With HSE06 + Boltzmann transport with a constant relaxation time, we obtain for Ti2Rh in I4/mmm (r2SCAN structure) (remark: the same calculation in r2SCAN missed its lab check on Hall coefficients for a constant mean free path) an ordinary low-field Hall coefficient R$_{H}$ for B ∥ a at 295 K (negative for electrons) of -0.709 ×10⁻¹⁰ m³/C, a low-field ordinary Hall coefficient R$_{H}$ at 295 K for B ∥ c of 4.50 ×10⁻¹⁰ m³/C and an orientationally averaged weak-field ordinary Hall coefficient at 295 K of 1.03 ×10⁻¹⁰ m³/C. With ωB97M-V/C-PCM//B3LYP-D4, we obtain for the aqueous cleavage of the Sn-O bond of Sn(OH)3-OIn(OH)2(H2O) (a cluster model of an oxide of In, Ga, Zn or Sn, such as IGZO or ITO) by F⁻ (3 further explicit waters, etchant at 1 mol/L, a path on which the metal first binds the new group) (remark: this method missed its lab check; the metal has fewer neighbors than in many solids, so may react far more easily than its film; the metal may hold too few waters; ωB97M-V's barriers on metals are below measured ones; forms with a further bridge, which can be much lower, were left out) a Gibbs free energy of activation ΔG‡ at 25 °C for the greatest climb from the reactants or any previously reached minimum of 46.5 kJ mol⁻¹ and a log10 of the Eyring rate constant per bond (s⁻¹) at 25 °C and 1 M etchant of 4.7. With rev-vdW-DF2, we obtain for CH$_{2}$NH$_{2}$(a) → CH$_{2}$(a) + NH$_{2}$(a), Al$_{3}$Sc(111), Al/Sc termination a length of the breaking C-N bond in the transition state of 2.16 Å, an imaginary frequency of the transition state (magnitude, rigid slab) of 439 cm^-1, a net Bader charge on the adsorbate in the activated complex of -1.35 e and a ZPE correction to E$_{a}$,fwd of -0.14 eV. With HSE06-D3(BJ)//r2SCAN+rVV10, we obtain for the reaction C5H9O2* + H2O → tBuCOOH + OH* at a full inhibitor layer of pivalic acid (bound by tBuCOOH + OH* → C5H9O2* + H2O; 2.8 per nm²) on a-SiO$_{2}$ with an OH site density of 4.1 sites/nm² (1.45 nm² supercell) (remark: r2SCAN+rVV10 missed its lab check on layers' densities and losses; a higher saddle may lie on the way; one patch of a glass that a learned potential made; the slab has a lower form) a reaction barrier from the adsorbed state of 0.80 eV and a ΔE‡ relative to the separated reactants of 0.34 eV. Calculations on oxygen-deficient ferroelectric o-phase HfO$_{2}$ (Pca2_1), uncompensated, O-site vacancy fraction 1.56% (Hf$_{32}$O$_{63}$ supercell in its lowest-energy orientation, clamped to the 0% biaxially strained (111) plane of the polar phase) with HSE06 on r2SCAN+rVV10 geometries (remark: not checked against measurements) yield a calculated E$_{g}$ (counting any defect levels) of 2.76 eV. Calculations on tricarbonyl(2,3-dimethylbutadiene)ruthenium adsorbed on 0.50 ML O/Mo(110) in the (2×1) phase (3-fold hollow sites) (1.12 nm² supercell, gas pressure 10 Pa) with transition-state theory on optB88-vdW//r2SCAN+rVV10 (remark: not checked against measurements; includes a rearrangement of the surface) yield a log10 of the equilibrium fractional coverage of the molecular (non-dissociated) precursor state at 250 °C, ignoring its reactions of 0.0. Calculations on an isolated neutral Na–Ag atom pair (lowest-lying state found, measured from the free-atom dissociation limit) with scalar-relativistic PBE0 (remark: not checked against measurements) yield an E$_{int}$ at R = 1.1 Å of 57.88 eV, an E$_{int}$ at R = 1.2 Å of 36.84 eV, an E$_{int}$ at R = 1.3 Å of 23.40 eV, an E$_{int}$ at R = 1.4 Å of 14.87 eV, an E$_{int}$ at R = 1.5 Å of 9.409 eV and an E$_{int}$ at R = 1.6 Å of 5.852 eV. With r2SCAN+rVV10, we obtain for one Sn atom on a freestanding ML h-BN membrane with a tetra-vacancy (B site and its three nearest-neighbour sites empty) (at the minimum-energy position) a d$_{⊥}$ from the sheet mid-plane of 1.88 Å, a net atomic charge of Sn from Bader analysis of 0.38 e, a μ_Sn (Hirshfeld) of 0.00 μB, a net spin magnetization of 0 μB and a shortest Sn-B distance of 2.28 Å.